Simulation summary

- unsaturated As bond with As, Ga and In back-bonds, one each, near the interface of Al2O3 on As-terminated In0.5Ga0.5As(001), 1.4 Å into the In0.5Ga0.5As from interface 2, the lower As-terminated (001) face of In0.5Ga0.5As against Al2O3, total charge 0, reaction: As-H + H′2 → As-H′ + HH′: r²SCAN+rVV10 (remark: one path at one site in one model; an end point may not be fully relaxed; more than one step, with one saddle converged; not checked against measurements) barrier height for the reverse reaction 0.76 eV
- Cl-covered Ge(001)-2×1, reaction AsH3(g) + Cl* → AsH2* + HCl(g) (exchange with a surface group; the two bonds swap partners) at a surface Ge atom, 2.56 nm² cell: rev-vdW-DF2//r²SCAN+rVV10 (remark: not checked against measurements; a higher saddle may lie on the way; the saddle covers only a later part of the step; the saddle covers only part of the step) energy barrier of the reverse surface reaction, from adsorbed products 0.62 eV
- bare (110) surface of GaP, etch step *GaF2 + F2(g) → *GaF2-F + F (on 1 P), where F is shared with Ga (F2 splitting its F-F bond; once the site has reacted with 2 F2), 1.25 nm² cell: r²SCAN+rVV10 (remark: not checked against measurements; a barrierless path may exist; a higher saddle may lie on the way; a lower path may exist; a surface atom is also pulled from its site; the molecule first splits at other atoms; the saddle covers only a later part of the step; the saddle covers only part of the step) energy barrier for the reverse reaction 0.09 eV
- dangling bond on an As atom bonded to two Ga and one As, near the interface of Al2O3 deposited on the As-terminated GaAs(001) surface, 1.6 Å into the GaAs from interface 2, the lower As-terminated (001) face of GaAs against Al2O3, total charge 0, reaction: As-H + H′2 → As-H′ + HH′: r2SCAN (remark: one path at one site in one model; an end point may not be fully relaxed; more than one step, with one saddle converged; the path dips below its end; not checked against measurements) barrier height for the reverse reaction 0.67 eV